r²SCAN+rVV10 gives Nb2CTeSe [P3m1] a bare Drude plasma energy of 1.83 eV, a smallest principal value of unscreened ħω_p of 0.71 eV, an energy of the lowest plasmon mode of 20.72 eV, a solar absorptivity of the opaque material of 50 %, a visible transmittance T_vis at a film thickness of 10 nm of 30 % and a spectral extent of optical hyperbolicity of 0.00 eV.